First-principles data

[DFT-PBEsol] Ga2CuPS2 (space group I-4m2, #119), +4.5% axial strain along [001] at fixed cross-section: calculated band gap = 0.3 eV
[DFT-r2SCAN] SnZrTeS3, two-dimensional structure: lattice constant a = 3.700 Å, lattice constant b = 6.667 Å, mean distance to the nearest neighbour = 2.590 Å, height between the outermost atoms = 3.378 Å
[DFT-r2SCAN] barium lanthanum niobium oxide (Ba2LaNbO6) (space group C2/m, #12), +3% axial strain along [010] at fixed cross-section (remark: doubtful: two programs disagree under PBEsol): energy relative to the unstrained cell = 8.036 meV/atom
[DFT-r2SCAN] magnesium nickel oxide (MgNiO2) (space group P4/mmm, #123): net magnetic moment = 0.5 μB/atom
[DFT-PBEsol] SiGe4C3 (space group I-42m, #121), (100) plane strained biaxially by +1.5%: calculated band gap = 0.3 eV
[DFT-PBEsol] rubidium chromium tin selenide (RbCrSnSe4) (space group P1, #1), P1 ordering, 67% unlike pairs: volume = 29 Å³/atom
[DFT-r2SCAN] BaMgNi5P2 (space group P4/mmm), -0.5% uniaxial strain along [110]: density of states within about 0.2 eV of the Fermi level = 0.626 states/eV per atom, energy relative to the unstrained cell = 0.003 meV/atom, uniaxial stress, positive in tension = -0.056 GPa
[LAK] titanium platinum nickel silicide (TiPtNi2Si4) (space group Pm, #6) (remark: doubtful: it includes the strain energy of another functional's geometry): formation energy = -0.3 eV/atom
[DFT (LDA)] intermetallic PtCu3Al6 (space group P3m1, #156): density of states within about 0.2 eV of the Fermi level = 0.291 states/eV per atom
[DFT-r2SCAN] FePt3Pd12 (space group P4/mmm), at 10 GPa: density of states within about 0.4 eV of the Fermi level = 1.144 states/eV per atom, spin polarisation near the Fermi level = -20.04 %, largest spin moment on one atom = 3.465 μB
[DFT-PBEsol] lead zinc sulfide (PbZn4S5) (space group I4/mmm, #139): density of states within about 0.2 eV of the Fermi level = 0.129 states/eV per atom
[DFT (LDA)] SnPb4STe4 (space group I4/mmm, #139), -2.4% axial strain along [001] at fixed cross-section: calculated band gap = 0.2 eV
[DFT-HSE06] La4N2O3 (space group C2/m), +2.4% biaxial strain in the (001) plane: lattice constant a = 12.47 Å, lattice constant b = 3.771 Å, lattice constant c = 9.294 Å, density = 5.919 g/cm³, mean distance to the nearest neighbour = 2.410 Å, shortest distance from N to its first shell of neighbours = 2.330 Å
[DFT-PBEsol] BaPdAgGa (space group R3m): bulk modulus = 54 GPa
[DFT-r2SCAN] Al5N2PAs2 (space group R3m, #160): formation energy = -0.7 eV/atom
[DFT-PBEsol] potassium gallium bismuth hydride (KGaBiH) (space group P3m1, #156): shear modulus (Hill average) = 14.90 GPa, Young's modulus (Hill average) = 36.86 GPa, elastic constant C11 = 66.07 GPa, elastic constant C12 = 20.84 GPa, elastic constant C13 = 10.98 GPa, elastic constant C33 = 23.21 GPa